Q: What does DD-r²SCANH with spin-orbit coupling give for HgPdS2 (C2/m)?
A: The excess of the least direct gap over the band gap by DD-r2SCANH is 0.59 eV.

Q: What does DFT-PBE give for NaCuTe (F-43m)?
A: The formation energy is -0.41 eV per atom.